Calculated properties

Crystal & Symmetry & Case & Functional & Remark & Result \\
\hline
Li$_6$NbAsO$_8$ & P2, No. 3 & +3% strain along [010], no Poisson relaxation & GGA-PBEsol & doubtful & direction-averaged hole mass m$_h$ (harmonic mean) 1.913 m_e \\
SrCaTiZrO$_6$ & F-43m, No. 216 & - & r²SCAN & doubtful & direction-averaged hole mass m$_h$ (harmonic mean) 1.235 m_e \\
InBN$_2$ & P3m1, No. 156 & - & AM05 & - & direction-averaged hole mass m$_h$ (harmonic mean) 0.367 m_e \\
Ba$_2$ZrTiO$_6$ & Fm-3m, No. 225 & - & WC & - & direction-averaged hole mass m$_h$ (harmonic mean) 1.130 m_e \\
Zr$_2$TiGeO$_8$ & Cm, No. 8 & biaxially strained by -2.4% in the (010) plane & r²SCAN & doubtful & direction-averaged hole mass m$_h$ (harmonic mean) 3.138 m_e; strain-induced change in total energy 17.48 meV per atom \\
TlPbI3 & Pm-3m & - & WC & - & direction-averaged hole mass m$_h$ (harmonic mean) 0.121 m_e \\
Sc$_3$YB$_2$N$_6$ & Cm, No. 8 & biaxially strained by -3% in the (100) plane & r2SCAN+rVV10 & doubtful & direction-averaged hole mass m$_h$ (harmonic mean) 1.449 m_e \\
manganese titanate & Imma, No. 74 & - & PBEsol+U & not the ground state; doubtful & direction-averaged hole mass m$_h$ (harmonic mean) 3.863 m_e \\
Cs2TiCl6 & Fm-3m & at 6 GPa & TASK & doubtful & direction-averaged hole mass m$_h$ (harmonic mean) 3.040 m_e \\
ScGaSi2O7 & C2 & on the lattice of ScInSi2O7 & GGA-PBE & doubtful & direction-averaged hole mass m$_h$ (harmonic mean) 2.350 m_e \\
trirutile magnesium tantalate & - & ε_[001] = +0.8%, uniaxial & GGA-PBEsol & - & direction-averaged hole mass m$_h$ (harmonic mean) 1.915 m_e; strain-induced change in total energy 0.665 meV per atom; axial stress under uniaxial loading (tensile positive) 2.557 GPa \\
manganese(II) iodide & - & 2D form & WC & - & direction-averaged hole mass m$_h$ (harmonic mean) 0.533 m_e; highest spin magnetic moment among all atomic sites 4.510 μ_B \\
Ge2BiAlS5 & P3m1 & - & LDA & - & direction-averaged hole mass m$_h$ (harmonic mean) 0.811 m_e \\
Mg$_5$STe$_4$ & R3m, No. 160 & - & LDA & - & direction-averaged hole mass m$_h$ (harmonic mean) 0.419 m_e \\
Pb$_4$As$_2$S$_5$Te$_2$ & R-3m, No. 166 & - & r2SCAN+rVV10 & - & direction-averaged hole mass m$_h$ (harmonic mean) 0.279 m_e \\
Lu2Si3N4O3 & P-421m & - & r²SCAN & - & direction-averaged hole mass m$_h$ (harmonic mean) 1.527 m_e; Voigt–Reuss–Hill shear modulus 102.0 GPa; E$_{Hill}$ 256.2 GPa; second-order elastic constant C$_{11}$ 327.9 GPa; second-order elastic constant C$_{12}$ 133.5 GPa \\
Sn3CO8 & C2 & - & RPBE & - & direction-averaged hole mass m$_h$ (harmonic mean) 3.211 m_e \\
BaY2Ta2O9 & I4/mmm & at 4 GPa & GGA-PBEsol & - & direction-averaged hole mass m$_h$ (harmonic mean) 1.494 m_e \\
ferroelectric lithium niobate & - & ε_[1-100] = +1%, uniaxial & GLLB-SC & doubtful & direction-averaged hole mass m$_h$ (harmonic mean) 2.594 m_e \\
W$_2$Mo$_2$S$_7$Se & P3m1, No. 156 & biaxially strained by +2% in the (0001) plane & GGA-PBEsol & doubtful: the gap is so narrow that the bands may be inverted & direction-averaged hole mass m$_h$ (harmonic mean) 0.733 m_e \\
B1 magnesium sulfide & - & biaxially strained by +1% in the (001) plane & GGA-PBEsol & - & direction-averaged hole mass m$_h$ (harmonic mean) 0.484 m_e; strain-induced change in total energy 1.738 meV per atom; half-trace of the in-plane stress tensor (compression negative) 1.609 GPa \\
CaGe$_6$N$_8$ & Imm2, No. 44 & - & GGA-PBE & - & direction-averaged hole mass m$_h$ (harmonic mean) 1.473 m_e \\
SnGe$_2$Si$_3$N$_8$ & Pm, No. 6 & at a pressure of 15 GPa & optB88-vdW & doubtful & direction-averaged hole mass m$_h$ (harmonic mean) 1.814 m_e \\
CaTiO2S & P3m1 & - & r²SCAN & - & direction-averaged hole mass m$_h$ (harmonic mean) 0.815 m_e \\